We ran PBEsol on HSE06 geometries on vanadium (V, which isn't a vacancy) on Hf's site in monoclinic HfO2 [P21/c] (charge +2, spin 1/2, about C1 symmetry, nucleus: Hf with 7 O at 2.02 to 2.25 Å, 2.2 Å from the atom with the most spin) (remark: hardly checked against measurements for such a metal; a lower, rearranged state exists; the isotropic part lacks core polarization) and found that its ¹⁷⁷Hf isotropic hyperfine parameter a_iso is -10.5 MHz and its ¹⁷⁷Hf anisotropic hyperfine parameter b (A∥ = a + 2b) is -0.53 MHz.